Simulation summary

Nb3Pd (P4/mmm) by AM05 (remark: doubtful: it includes the strain energy of another functional's geometry) → structural energy difference relative to the Pm-3n form 55.18 meV per atom
Ti3Te (P63/mmc) by PET-OMAD-S (machine-learned potential) → structural energy difference relative to the Pm-3n form 111.5 meV per atom